Simulation summary

Formula	Symmetry	System	Method	Result
Mg6 Pd2 Zn1	#164	(11-20) face, 9.2 Å film	TM	work function 3.90 eV
Cl7 F1 Ge2 Sn1	#8	-	r²SCAN+rVV10	electron effective mass 0.73 electron masses
Au7 Ga1 Sb2 Sn2	#139	-	BEEF-vdW	density of states within about 0.4 eV of the Fermi level 0.445 states/eV per atom
Fe3 Pd1 Ti4	#123	neutral Fe vacancy (V_Fe) (site 3 of 3), 32-atom cell	LDA	density of states within about 0.4 eV of the Fermi level 1.012 states/eV per atom; spin polarisation near the Fermi level 2.55 %; net spin moment of the cell 0.455 μB; largest spin moment on one atom 0.204 μB
Bi1 Se2	#2	Si incorporated on the Bi sublattice (Si_Bi), 1 in 12	rVV10	substitution energy 1.15 eV
Mn2Fe5Co	I4mm	(100) surface, 5.9 Å film	HSE06	density of states within about 0.2 eV of the Fermi level 0.309 states/eV per atom; spin polarisation near the Fermi level -35.82 %; largest spin moment on one atom 3.868 μB
Nb2 Pt3	#71	(001) face, 21.2 Å film	PBEsol	work function 5.30 eV
O6 Ta2 Zn1	#136	(100) face, 4.7 Å film	HSE06	electron affinity 3.65 eV
WPt2	Immm	Ir substituting for Pt, 1 in 18	r²SCAN-L	density of states within about 0.4 eV of the Fermi level 0.521 states/eV per atom
Cs1 Te5 U1 Zr1	#51	neutral U vacancy (V_U), 32-atom cell	LDA	density of states within about 0.4 eV of the Fermi level 0.925 states/eV per atom; spin polarisation near the Fermi level 44.02 %; largest spin moment on one atom 1.404 μB
N4 Ti2 V1 Zr1	#166	(11-20) face, 7.5 Å film	HSE06	density of states within about 0.2 eV of the Fermi level 0.338 states/eV per atom
F8 Zn2 Zr1	#12	-	PBEsol	electron effective mass 0.68 electron masses